According to DFT-r2SCAN, WYSbO6 (space group P2/c) has a density of 6.49 g/cm³, an energy above competing phases of 6 meV/atom and a cohesive energy of 6.09 eV/atom.

At the DFT-r2SCAN level, double perovskite Ca3TeO6 shows a bulk modulus of 126 GPa.

According to r²SCAN+rVV10, InCdAsTe (space group Pmn21) has a volume of 31.1 Å³/atom.

According to DFT-r2SCAN, Ta2LiN3 (space group Pmmn) has an elongation of the equilibrium shape of 1.07, a flatness of the equilibrium shape of 1.08, a share of the equilibrium shape on its main form of face of 34 %, a mean surface energy of the equilibrium shape of 1.95 J/m², a formation energy of a 5 nm particle of -1.189 eV per atom and a sphericity of the equilibrium shape of 0.93.

At the DFT-HSE06 level, Al3DyC3 (space group Pnma) (remark: 4f levels left out) shows a calculated band gap of 0.67 eV.

According to r²SCAN+rVV10, Sc3SbTe3 (space group P2/m) has an energy of formation of -1.32 eV/atom.

At the DFT-r2SCAN level, In4CuNi23Ta2Te4 (space group Amm2) shows a shear modulus of 64 GPa and a Young's modulus of 168 GPa.

According to DFT-r2SCAN, Al2Au2Dy(112) surface (space group P4/nmm) has an adsorption energy of whole NH3 in r2SCAN of -1.21 eV.

According to the RPA on the volume (on r²SCAN's orbitals), MgTlF3 (space group Pm-3m) has a volume by the RPA of 13.64 Å³ per atom.

According to r²SCAN+rVV10, PbICl(001) surface (space group P4/nmm) has an ionization energy of 7.07 eV.

At the DFT-r2SCAN level, Sc2Hf3N5 (space group I4/mmm) shows a net moment of 0.00 μB/atom.

According to DFT-r2SCAN, BiAsO3 (space group I41md) has a density of 6.42 g/cm³, an energy above competing phases of 62 meV/atom and a cohesive energy of 4.02 eV/atom.

At the DFT-HSE06 level, Pb4Pt3Sn5O24 (space group P2) shows a calculated least direct gap of 1.82 eV and a calculated band gap with spin-orbit coupling of 1.68 eV.

At the DFT-HSE06 level, BaAlGeN3 (space group Cc) shows a calculated band gap of 4.18 eV.

At the DFT-r2SCAN level, the (0001) surface of CoNi8Cu6 (space group P-3m1) (slab: large) shows an adsorption energy of H by r2SCAN of -0.28 eV, an adsorption energy of S by r2SCAN of -1.19 eV and an adsorption energy of H less that of S by r2SCAN of 0.92 eV.

According to r²SCAN+rVV10, KNbTe2 (space group P21/m) has a shear modulus of 23 GPa and a Young's modulus of 60 GPa.

According to DFT-r2SCAN, NiCa25S24 (space group Immm) has a volume of 23.1 Å³/atom.

At the r²SCAN+rVV10 level, Cd2GeI4Cl2 (space group P-3m1) (remark: with most of the surface rearranged) shows a mean surface energy of the equilibrium shape of 0.18 J/m², a share of the equilibrium shape on its main form of face of 33 %, a flatness of the equilibrium shape of 1.85, an elongation of the equilibrium shape of 1, a sphericity of the equilibrium shape of 0.88 and a formation energy of a 5 nm particle of -0.736 eV per atom.

At the the study of a defect (r²SCAN+rVV10, against HSE06's band edges) level, interstitial H in Cu2BeSiTe4 (space group I-4) shows a defect's formation energy in mid-gap, under the growth that favours it of 1.61 eV.

At the r²SCAN+rVV10 level, PtCu2Zn (space group P4/mmm) shows an energy of formation of -0.33 eV/atom.

At the DFT-r2SCAN level, TaY5N6 (space group C2/c) shows a volume of 13.6 Å³/atom.

According to DFT-r2SCAN, InAgTlLiSe4 (space group I-4) has an electronic permittivity by r2SCAN of 7.88.

According to DFT-r2SCAN, PaCo4Te (space group R3m) has a net moment of 0.84 μB/atom.

At the DFT-r2SCAN level, CuP15 (space group P21/c) shows a shear modulus of 11 GPa and a Young's modulus of 28 GPa.

According to r²SCAN+rVV10, harmonic, RbY3Hf2O9 (space group P21/m) has a lowest optical phonon at Γ (negative if imaginary) by r2SCAN of -46 cm⁻¹, a highest phonon at Γ without the LO shift by r2SCAN of 842 cm⁻¹, a lowest phonon among the waves that double the cell (negative if imaginary) by r2SCAN of -49 cm⁻¹, a most imaginary phonon (negative, or 0 if there is none) by r2SCAN of -49 cm⁻¹ and a top of the phonon spectrum by r2SCAN of 842 cm⁻¹.

At the DFT-r2SCAN level, Pt8PSe7 (space group R3m) shows a net moment of 0.00 μB/atom.

According to vdW-DF-cx, K2Na4Sr12O15 (space group P-3m1) has a volume of 17.3 Å³/atom.

At the DFT-r2SCAN level, Pt2Mg2SbTe(112) surface (space group P-4m2) (remark: on (112), nearest to Pt) shows a barrier to splitting gaseous H2 in r2SCAN of 0.14 eV and a transition-state energy for splitting H2 in r2SCAN of 0.14 eV.

At the DFT-r2SCAN level, Lu2GdH3O3 (space group Imm2) shows a density of 8.70 g/cm³, an energy above competing phases of 7 meV/atom and a cohesive energy of 5.58 eV/atom.

According to DFT-r2SCAN, beta-B2O3 has a mean energy of the longitudinal polar phonons of 154 meV.

At the r²SCAN+rVV10 level, Ba8As2Se5 (space group I4/mmm) shows a net moment of 0.00 μB/atom.

According to r²SCAN+rVV10, LuCsO2(0001) surface (space group R-3m) (remark: may be polar) has a surface energy of 1.98 J/m2.